Computed values

Q: What does SevenNet-l3i5 (machine-learned potential) give for cubic InTiF4 [P-43m, cubic]?
A: The min. optical phonon freq. at Γ (imag. as negative) is -29.01 cm^-1.